orthorhombic Au₂PdGa (Fmmm) by DFT-r2SCAN => reflectance at a wavelength of 450 nm 53 %, reflectance at a wavelength of 550 nm 58 %, reflectance at a wavelength of 633 nm 66 %, reflectance at a wavelength of 650 nm 67 %
tetragonal TiRh₃Zn₂ (P4/mmm) by DFT-r2SCAN => reflectance at a wavelength of 450 nm 53 %, reflectance at a wavelength of 550 nm 48 %, reflectance at a wavelength of 633 nm 51 %, reflectance at a wavelength of 650 nm 52 %
hexagonal NdMgPt (P6̄2m) by DFT-r2SCAN => reflectance at a wavelength of 450 nm 49 %, reflectance at a wavelength of 550 nm 61 %, reflectance at a wavelength of 633 nm 58 %, reflectance at a wavelength of 650 nm 57 %
hexagonal Tm₂NiAs₂ (P6₃/mmc) by DFT-r2SCAN => reflectance at a wavelength of 450 nm 39 %, reflectance at a wavelength of 550 nm 41 %, reflectance at a wavelength of 633 nm 39 %, reflectance at a wavelength of 650 nm 38 %